First-principles data

When GeHf5N8 (Pm, no. 6) is calculated with PET-OMat-S+D3(BJ) (machine-learned potential), the wavenumber of the lowest-lying optical phonon at the Brillouin zone centre (negative if imaginary) is 67.74 1/cm.

We ran r²SCAN on Ba2GaTaO6 (P4/mmm, no. 123) (-1.2% biaxial strain in the (100) plane) and found that its wavenumber of the lowest-lying optical phonon at the Brillouin zone centre (negative if imaginary) is 50.44 1/cm.

We ran GGA-PBEsol on Ba2ZrTiO6 (P4mm, no. 99) (-1% biaxial strain in the (110) plane) and found that its wavenumber of the lowest-lying optical phonon at the Brillouin zone centre (negative if imaginary) is 90.24 1/cm.

We ran EAM (force field) on hcp cobalt and found that its wavenumber of the lowest-lying optical phonon at the Brillouin zone centre (negative if imaginary) is 131.9 1/cm.